crystal & symmetry & case & functional & remark & electron affinity [eV] \\
\hline
monoclinic AlSr₂GeP & P2₁/m, monoclinic & (010) surface plane, 16.9 Å thin film & PBEsol & - & 3.00 \\
wolframite-type GaTaO4 & P2/c & (010) surface, 5.6 Å film & r²SCAN & doubtful: the cells may differ in a second way, such as a distortion that only some of them made, so their differences needn't come from the stated change & 3.50 \\
Ca3N2 & R-3c & (10-10) surface, 5.3 Å film & TASK & - & 0.79 \\
CaZnO2 & P3121 & (10-10) surface, 15.7 Å film & EV93 & - & 1.93 \\
Ba2MnB2O6 & C2/m & (100) surface, 12.5 Å film & HISS & not the ground state & 0.62 \\
monoclinic AsP & P2₁/m, monoclinic & 2D sheet, 1-layer & HSE06+D3(BJ) & - & 3.81 \\
BaSI & C2/m & (010) surface, 12.7 Å film & HSE06 & - & 2.49 \\
InCu3O2 & Cmce & (110) surface, 9.2 Å film & N12 & - & 3.80 \\